r2SCAN gives interstitial F in Mo3Al (space group Pm-3n) (another low site, F next to 1 Al and 3 Mo, 1.47 Å from the nearest ideal Al site) a minimum F-Al distance of 1.77 Å and a minimum F-Mo distance of 2.12 Å.
ωB97M-V//ωB97X-D3(BJ) gives the gas-phase dissociation GeF4(thf)⁻ (in loosely held pieces) → GeF3(thf) + F⁻ (thf: tetrahydrofuran) (remark: not checked against measurements) a dissociation energy at 0 K of 3.15 eV.